Computed values

| Formula | Symmetry | System | Functional | Average Pd 3d5/2 binding energy (core-hole method) [eV] | Largest Pd 3d5/2 core-level shift between any two sites [eV] |
|---|---|---|---|---|---|
| trigonal Sc₃Pd₂Bi₃ | P3m1 | element: Pd | r2SCAN, with a core hole | 337.28 | 0.01 |